{"formula": "initially bare β-Si3N4(10-10), after adsorbing 3.0 HCl per nm²", "case": "reaction HCl(g) → HCl(surface, split or whole), 1.32 nm² cell", "xc": "HSE06//r2SCAN+rVV10", "remark": "not checked against measurements; a rebuilt layer, which a real surface needn't reach", "mean energy change of the reaction on going from zero to this coverage [eV]": -4.12, "average ΔE of reaction over the coverage range from 2.3 per nm² to the present coverage [eV]": -3.69}
{"formula": "the gas-phase dissociative ionization e⁻ + InMe(hfac) → InMe⁺ + hfac + 2 e⁻", "case": "hfac: hexafluoroacetylacetonato", "xc": "r2SCAN-D4//ωB97X-D3(BJ)", "remark": "not checked against measurements", "thermochemical threshold at 0 K [eV]": 10.16}